Computed values

- linzhiite (FeSi2), +2% uniaxial deformation along [001]: DFT (LDA) density of states N(E) averaged over approximately EF ± 0.2 eV 0.391 states/eV per atom, mean Fermi velocity ⟨vF⟩ 2.606 10⁵ m/s, strain energy per atom 6.474 meV/atom, uniaxial stress (+ tensile, − compressive) 8.613 GPa
- ScCu2 (No. 191), lattice fixed to that of ScZn2: SCAN density of states N(E) averaged over approximately EF ± 0.2 eV 0.695 states/eV per atom, mean Fermi velocity ⟨vF⟩ 4.694 10⁵ m/s
- Lu2AlSi2 (No. 71): DFT-HSE06 density of states N(E) averaged over approximately EF ± 0.2 eV 0.370 states/eV per atom
- Y2Cu2Te (P-6m2): DFT-HSE06 density of states N(E) averaged over approximately EF ± 0.2 eV 0.533 states/eV per atom
- hcp Ru (No. 194): MS-PBEl density of states N(E) averaged over approximately EF ± 0.2 eV 0.759 states/eV per atom, mean Fermi velocity ⟨vF⟩ 6.742 10⁵ m/s
- Nb4Mo3Ni (No. 47): DFT-r2SCAN density of states N(E) averaged over approximately EF ± 0.2 eV 0.890 states/eV per atom
- Hf2TaTiN2 (No. 38): DFT-HSE06 density of states N(E) averaged over approximately EF ± 0.2 eV 0.305 states/eV per atom
- Sr2Cu2Ag (Immm): DFT-HSE06 density of states N(E) averaged over approximately EF ± 0.2 eV 0.442 states/eV per atom
- HfSi (No. 225): r2SCAN+rVV10 density of states N(E) averaged over approximately EF ± 0.2 eV 0.242 states/eV per atom, mean Fermi velocity ⟨vF⟩ 4.799 10⁵ m/s
- YPt2Li (No. 139), lattice fixed to that of YPt2Cu: DFT (LDA) density of states N(E) averaged over approximately EF ± 0.2 eV 0.564 states/eV per atom, mean Fermi velocity ⟨vF⟩ 4.905 10⁵ m/s
- ScTiRh (No. 189): DFT-PBEsol density of states N(E) averaged over approximately EF ± 0.2 eV 1.236 states/eV per atom, arithmetic mean of the Voigt and Reuss shear moduli 30.08 GPa, aggregate Young's modulus Y (VRH) 83.68 GPa, elastic constant C11 169.0 GPa, elastic constant C12 123.0 GPa, elastic constant C13 99.32 GPa
- MnPt5 (No. 65): MS-B86bl density of states N(E) averaged over approximately EF ± 0.2 eV 0.926 states/eV per atom, spin polarization ratio near the Fermi energy 15.81 %, largest single-site spin moment (m_max) 3.999 μB
- Mg5InZn (No. 123): optB86b-vdW (remark: doubtful: the k-mesh, or the interpolation on it, may be too coarse) density of states N(E) averaged over approximately EF ± 0.2 eV 0.418 states/eV per atom
- W6GeSi2 (No. 189), lattice fixed to that of Ti6GeSi2: DFT-HSE06 density of states N(E) averaged over approximately EF ± 0.2 eV 0.417 states/eV per atom
- Ta4Ti3 (P6/mmm): DFT-HSE06 density of states N(E) averaged over approximately EF ± 0.2 eV 0.996 states/eV per atom
- SnCdSeTe (No. 31): r2SCAN+rVV10 density of states N(E) averaged over approximately EF ± 0.2 eV 0.169 states/eV per atom, arithmetic mean of the Voigt and Reuss shear moduli 23.72 GPa, aggregate Young's modulus Y (VRH) 61.01 GPa, ν_VRH 0.286
- CaAuAl (No. 189): DFT (LDA) density of states N(E) averaged over approximately EF ± 0.2 eV 0.585 states/eV per atom
- NbCuNi6 (No. 65), 8 GPa: r2SCAN+SOC density of states N(E) averaged over approximately EF ± 0.2 eV 0.981 states/eV per atom
- AuSi (No. 71), lattice fixed to that of CuSi: DFT-PBEsol density of states N(E) averaged over approximately EF ± 0.2 eV 0.184 states/eV per atom, mean Fermi velocity ⟨vF⟩ 8.746 10⁵ m/s
- Ti2Pd3 (C2/m): AM05 density of states N(E) averaged over approximately EF ± 0.2 eV 1.046 states/eV per atom
- AgYSn2 (No. 123), lattice fixed to that of MgYSn2: SCAN density of states N(E) averaged over approximately EF ± 0.2 eV 0.443 states/eV per atom
- LaZnGa (Ima2), on the lattice of LaZnAl: rev-vdW-DF2 density of states N(E) averaged over approximately EF ± 0.2 eV 0.475 states/eV per atom
- Cd3N2 (No. 164): LDA+SOC density of states N(E) averaged over approximately EF ± 0.2 eV 0.098 states/eV per atom
- Sc3As2S (Immm), at 5 GPa: r2SCAN+D3(BJ) density of states N(E) averaged over approximately EF ± 0.2 eV 0.269 states/eV per atom